Crystal & Space group & System & Functional & Remark & Result \\
\hline
SnSi$_{4}$C$_{3}$Ge$_{2}$ & Imm2, #44 & free-standing 2D crystal, 1-layer-thick film & r2SCAN+rVV10 & doubtful & E$_{vac}$ − E$_{F}$ 4.3 eV \\
Au$_{5}$Ni & C2/m, #12 & (1 0 0)-oriented surface, 4.4 Å thick film & DFT (r2SCAN) & doubtful: the cell's symmetry or starting geometry may have kept it from a lower structure & average DOS within approximately ±0.2 eV of the Fermi level 0.722 states/eV per atom \\
CdAt$_{2}$ & - & neutral Vac$_{At}$ in a sheet, 36 atoms per supercell & DFT (PBEsol) & doubtful & E$_{vac}$ − E$_{F}$ 3.7 eV \\
NbRh3 & Pm-3m & Cu substituting for Rh, 8.33% Cu & r2SCAN+D3(BJ)-ATM & - & average DOS within approximately ±0.4 eV of the Fermi level 0.606 states/eV per atom \\
PtRbO$_{6}$I & P312, #149 & (11$\bar{2}$0)-oriented surface, 10.4 Å thick film & DFT (PBEsol) & - & surface energy per unit area 0.9 J/m² \\
Zn$_{4}$CdSeTe$_{4}$ & Imm2, #44 & (1 0 0)-oriented surface, 6.4 Å thick film & r2SCAN+D3(BJ) & - & electron affinity 3.5 eV \\
Pt$_{2}$ZrSr & P4/mmm, #123 & (1 1 0)-oriented surface, 12.0 Å thick film & HISS & - & E$_{vac}$ − E$_{F}$ 3.0 eV \\
BiNiAu & F$\bar{4}$3m, #216 & neutral Vac$_{Bi}$, 24 atoms per supercell & DFT (r2SCAN) & - & average outward movement of the atoms coordinating the defect site 0.013 Å; largest displacement magnitude among host-lattice atoms 0.102 Å \\
Sn$_{3}$CuRh$_{4}$La$_{2}$ & P$\bar{4}$m2, #115 & neutral Sn$_{Rh}$ (site 3 of 3), 30 atoms per supercell & optB88-vdW & - & average DOS within approximately ±0.4 eV of the Fermi level 0.560 states/eV per atom \\
BN & F$\bar{4}$3m, #216 & Ga$_{B}$, 1 out of 27 & DFT (PBEsol) & - & substitutional energy 4.8 eV \\
ZnHg$_{2}$CdS$_{4}$ & P3m1, #156 & (11$\bar{2}$0)-oriented surface, 10.1 Å thick film & hybrid DFT (HSE06) & - & calculated direct gap E$_{g}$,dir 1.991 eV \\
A15 Mo$_{3}$Ge & - & Zn$_{Ge}$, 1 out of 8 & DFT (r2SCAN) & - & average DOS within approximately ±0.4 eV of the Fermi level 0.474 states/eV per atom \\
W$_{2}$InLiO$_{8}$ & C2/c, #15 & N$_{O}$ (site 4 of 4), 1 out of 32 & vdW-DF-C09 & - & total magnetic moment per cell 1 μB; largest local magnetic moment (spin contribution) 0.646 μB \\
Hf2Zr3S7Se3 & - & Sn substituting for Hf (next to 2 S and 4 Se) in a sheet, 1 in 4 & PET-OMat-S (machine-learned potential) & - & substitutional energy 3.7 eV \\
Co$_{2}$Se$_{3}$ & R$\bar{3}$c, #167 & (0001)-oriented surface, 5.2 Å thick film & DFT (LDA) & doubtful & surface energy per unit area 0.9 J/m² \\
BiRbF$_{6}$ & R$\bar{3}$, #148 & (11$\bar{2}$0)-oriented surface, 3.9 Å thick film & DFT (PBEsol) & - & surface energy per unit area 0.1 J/m² \\
PdPt$_{6}$Mo & P4/mmm, #123 & Cu$_{Pt}$ (next to 4 Pd and 8 Pt), 1 out of 24 & DFT (r2SCAN) & - & average DOS within approximately ±0.4 eV of the Fermi level 0.944 states/eV per atom \\
Zn$_{2}$Be$_{2}$Te$_{3}$S & Cm, #8 & - & DFT (PBEsol) & - & static k value 11 \\
Ti$_{3}$Zr$_{3}$GeSi$_{2}$ & P31m, #157 & neutral Vac$_{Zr}$, 27 atoms per supercell & HSE12s & - & average DOS within approximately ±0.4 eV of the Fermi level 0.593 states/eV per atom \\
Cd$_{5}$Zn$_{3}$Te$_{8}$ & P1, #1 & - & SOGGA & doubtful: it includes the strain energy of another functional's geometry & formation energy -0.2 eV atom⁻¹ \\
Al3As2Sb & Pm & neutral As vacancy (site 1 of 4), 48-atom cell & hybrid DFT (HSE06) & - & calculated highest occupied to lowest unoccupied eigenvalue gap 0.163 eV; largest local magnetic moment (spin contribution) 0.114 μB \\
W2MoTe6 & P-6m2 & Bi substituting for Mo, 1 in 4 & optB88-vdW & doubtful: the moment doesn't fit the electron count, so bands are partly filled on this k-mesh & total magnetic moment per cell 1.233 μB; largest local magnetic moment (spin contribution) 0.214 μB \\
Nb$_{2}$SrBa$_{3}$O$_{9}$ & P$\bar{3}$m1, #164 & Se$_{Nb}$, 1 out of 4 & r2SCAN+rVV10 & - & total magnetic moment per cell 1 μB; largest local magnetic moment (spin contribution) 0.175 μB \\
CoTaTe$_{2}$ & P2$_{1}$/c, #14 & P$_{Te}$ (5-fold site), 1 out of 16 & r2SCAN+rVV10 & doubtful: it includes the strain energy of another functional's geometry & substitutional energy -0.3 eV \\
TiV2Cr & P4/mmm & - & DFT (r2SCAN) & - & unit-cell parameter a 2.943 Å; lattice parameter c 6.310 Å; density 6.129 g/cm3; average nearest-neighbor distance 2.557 Å; shortest nearest-neighbor distance 2.498 Å \\
Ga$_{3}$InP$_{2}$Sb$_{2}$ & P$\bar{4}$m2, #115 & neutral P$_{In}$, supercell size: 32 atoms, reference: pure elements & r2SCAN+SOC & - & formation enthalpy 2.8 eV \\
Nb5Te & Cmmm & neutral Te vacancy, 24-atom cell, Nb-rich & PET-OMat-S (machine-learned potential) & - & formation enthalpy 2.3 eV \\
Cu$_{8}$CaAs$_{4}$ & I4/m, #87 & neutral As$_{Cu}$ (9-fold site), supercell size: 26 atoms, reference: pure elements & hybrid DFT (HSE06) & doubtful: it includes the strain energy of another functional's geometry & formation enthalpy 1.5 eV \\
PrBi2O4I & P4/mmm & neutral Bi-on-I antisite, 32-atom cell, from the pure elements & PET-OMat-S (machine-learned potential) & - & formation enthalpy 3.1 eV \\
Cu6ZnGa & P-6m2 & Au substituting for Cu (site 1 of 2), 1 in 18 & DFT (r2SCAN) & - & unit-cell parameter a 5.178 Å; lattice parameter c 4.241 Å; average nearest-neighbor distance at the 12-coordinate dopant site 2.648 Å; change in average atomic volume 2.462 % \\
NbBiBa$_{2}$O$_{6}$ & C2/m, #12 & (0 1 0)-oriented surface, 9.0 Å thick film & MACE-MPA-0 (machine-learned potential) & - & surface energy per unit area 0.8 J/m² \\
Cd$_{6}$STe$_{5}$ & P3m1, #156 & neutral Vac$_{Cd}$ (site 1 of 6), supercell size: 36 atoms, reference: pure elements & DFT (LDA) & doubtful: it includes the strain energy of another functional's geometry & formation enthalpy 2.8 eV \\